DFT results

optB88-vdW//rev-vdW-DF2 run on Co(tmeda)Cl2 adsorbed on Co/Si-terminated CoSi(100) precovered with 14.1 Si per nm², 1.56 nm² cell, tmeda: tetramethylethylenediamine (remark: the same calculation in rev-vdW-DF2 missed its lab check on clean surfaces; the surface itself rearranges; an adsorbed state may be short-lived; it binds differently on the clean surface) finished: weakening of adsorption relative to the clean surface (positive if weaker) = 1.38 eV
RPBE//rev-vdW-DF2 run on HCO adsorbed on Rh(111) precovered with 6.0 CO per nm², 1.01 nm² cell (remark: the same calculation in rev-vdW-DF2 missed its lab check on clean surfaces; an adsorbed state may be short-lived) finished: weakening of adsorption relative to the clean surface (positive if weaker) = 0.10 eV